HSE06 gives Co1 Cu3 Mg4 (P4/mmm) a bulk modulus K of 65 GPa.